First-principles data

| compound | case | method | remark | result |
|---|---|---|---|---|
| outward diffusion of N at the Al-terminated Al3Ta(110) surface | 1.4 N atoms/nm², from its most stable site 2.15 to 4.3 Å deep to that up to 2.15 Å deep | RPBE on rescaled rev-vdW-DF2 geometries | not checked against measurements | zero-point-exclusive overall barrier height 1.03 eV |
| the gas-phase silylation CuI + SiH4 → Cu(SiH3) + HI | - | PBE0-D3(BJ)//ωB97X-D3(BJ) | not checked against measurements | enthalpy change from reactants to products at 298 K 98.7 kJ mol⁻¹ |
| aqueous oxidation of the Ge-Ge bond of GeH3-GeH3 (a cluster model of germanium) by peracetic acid | oxidation by a one-step mechanism, 1 mol dm⁻³ etchant, 3 explicit water molecules added | PBE0-D3(BJ)/SMD//B3LYP-D4 | this method missed its lab check; the change with temperature is unreliable; B3LYP-D4 and ωB97M-V disagree, so the saddle may be misplaced; ωB97M-V's barriers for Ge and SiGe are far above those from measured etch rates | log10 of the Eyring rate constant per bond (s⁻¹) at 80 °C and 1 M etchant -8.1 |
| disordered RuO2 layer on Ru(0001), with 3.8 OH per nm² (a model of ruthenium's native oxide) | acetylacetone (enol) adsorbed, 1.57 nm² cell | transition-state theory on rev-vdW-DF2//r2SCAN+rVV10 | not checked against measurements; its electronic state is in doubt; one patch of a glass that a learned potential made | Arrhenius desorption activation energy of the intact molecule at 250 °C 0.86 eV; log10 of the rate coefficient for molecular desorption in s⁻¹ at 150 °C 8.6; log10 of the rate coefficient for molecular desorption in s⁻¹ at 250 °C 10.5; log10 of the rate coefficient for molecular desorption in s⁻¹ at 350 °C 11.9; log10 of the rate coefficient for molecular desorption in s⁻¹ at 450 °C 12.8 |
| bare Si(100), with buckled dimers (p(2×2)) | one impact of a neutral 25 eV Ar atom, incident along the normal, on a line that passes 1.79 Å from Si at the top and 0.84 Å from Si 1.4 Å below the top, slab at 0 K, depths below the host's highest atom, negative above it | r2SCAN molecular dynamics | one trajectory, not a mean | projectile kinetic energy at 36.9 fs 12.90 eV; projectile kinetic energy at 40.2 fs 11.34 eV; projectile kinetic energy at 78.7 fs 1.23 eV; projectile kinetic energy at 180.7 fs 0.92 eV; projectile kinetic energy at 297.7 fs 1.08 eV; projectile kinetic energy at 378.7 fs 1.10 eV |
| acetic acid adsorbed on clean Ru(0001) | molecular adsorption, coverage 0.99 nm⁻² | vdW-DF2 | - | shortest O(adsorbate)-Ru(surface) bond length 2.26 angstrom |
| rutile titanium dioxide | silver-on-titanium substitution, total magnetization (μB): 1 for q = -2, 0 for q = -3 | HSE06 + one-dimensional multiphonon theory | depends on the cell's size; the host also self-traps holes; from an extrapolated curve; other routes probably dominate; depends on where the coupling is taken; such values missed their lab check badly, and real capture can be far faster | direct multiphonon hole capture cross-section at 300 K, charge state -3 9.4e-23 cm²; direct multiphonon hole capture cross-section at 150 K, charge state -3 6.7e-23 cm²; direct multiphonon hole capture cross-section at 450 K, charge state -3 2e-22 cm²; direct multiphonon rate coefficient for hole capture at T = 300 K into the defect with initial charge q = -3 6.8e-16 cm³/s; apparent activation energy E_σ for hole capture at charge -3, from the cross-section near 300 K 0.03 eV |
| adsorbed layer of H atoms on Si-terminated Mo3Si(110) | lateral cell area: 1.35 nm² | rev-vdW-DF2 | - | φ (coverage 0.7 nm⁻²) 4.84 eV; Bader net charge per adsorbed species (mean) at 0.7/nm² -0.31 e; φ (coverage 14.8 nm⁻²) 5.22 eV; Bader net charge per adsorbed species (mean) at 14.8/nm² -0.39 e; φ (coverage 17.7 nm⁻²) 5.19 eV; Bader net charge per adsorbed species (mean) at 17.7/nm² -0.43 e |
| 5-layer stack of BN in Ab Bc Ab Ca Ab stacking | sites labeled bottom to top, uppercase for anions and lowercase for cations | LDA | not checked against measurements; the LDA lacks long-range dispersion | layer-layer binding energy per vdW interface 10.29 meV/Å^2 |
| hydroxylated monoclinic HfO2(-111) with terminal and bridging OH densities of 2.3 and 2.3 nm⁻² respectively | loss peak (mostly the O-H stretch of hydrogen-bonded OH bonded to two Hf) in the infrared difference spectrum (after less before, reacting groups only, field normal to the surface, 20 cm-1 line width) of the step OH* + CF3COOH → O2CCF3* + H2O, A_cell = 1.3 nm² | r2SCAN+rVV10 | such values missed their lab check in r2SCAN+rVV10; the product may have lower forms | wave number (harmonic) 3112 cm^-1 |
| Si40O40N18C10H14 model of amorphous SiOCN with 11 at.% hydrogen | one CH4 molecule, most favorable site in one cell, center to nearest glass atom 2.6 Å before insertion, shortest contact after insertion 2.35 Å for H–H, no thermal motion | r2SCAN+rVV10 | the glass is a bond-switching model | 7th highest harmonic vibrational wavenumber of the guest in the rigid glass 1320 cm^-1; 8th highest harmonic vibrational wavenumber of the guest in the rigid glass 1310 cm^-1; 9th highest harmonic vibrational wavenumber of the guest in the rigid glass 1300 cm^-1; 10th highest harmonic vibrational wavenumber of the guest in the rigid glass 180 cm^-1; 11th highest harmonic vibrational wavenumber of the guest in the rigid glass 150 cm^-1; 12th highest harmonic vibrational wavenumber of the guest in the rigid glass 110 cm^-1 |
| CH2CHCHCH adsorbed on Si-terminated t-MoSi2(112) | - | rev-vdW-DF2 | this method missed its lab check | formation energy referenced to gas-phase CH4 and H2 3.28 eV |